| Crystal | Space group | Method | Mean atomic volume [A^3/atom] |
|---|---|---|---|
| monoclinic V4RuRh2Pt | Pm, No. 6 | r²SCAN | 13.6 |
| orthorhombic Pb2LaO3I | Pmma, No. 51 | r2SCAN+rVV10 | 22.0 |
| triclinic SnMoO5 | P-1, No. 2 | r²SCAN | 11.9 |
| triclinic Li6Al2GeO8 | P-1, No. 2 | r²SCAN | 10.1 |